[HSE] tetragonal BeHgTe2 [I-42d], mercury interstitial (remark: further charges may be stable): (+2/0) transition level above the valence band = 1.09 eV, (+2/0) transition level below the conduction band = 0.82 eV
[r2SCAN with HSE06 band edges] BiNbO4 [P-1], interstitial Bi (remark: further charges may be stable): (+3/+1) transition level above the valence band = 2.86 eV, (+3/+1) transition level below the conduction band = 0.98 eV
[r2SCAN+rVV10] orthorhombic VOTe [Pmmn]: geometric thickness of one layer (without vdW radii) = 5.74 Å, d_interlayer (bulk) = 9.14 Å, nearest atom-pair distance across the interlayer gap = 4.19 Å
[HSE] K2Y4Cu4Se9 [C2/m], (20-1) surface, ending in K over half a plane of Se, Se, Cu and YCu, from the bulk band edges: CBM depth below vacuum = 2.04 eV